- tetragonal Sc2Ir5SiB2 [P4/mbm], (311) facet, same facet, different termination: r2SCAN surface energy σ 2.1 J/m²
- gamma-Ca2GeO4: r2SCAN calculated bandgap 4.3 eV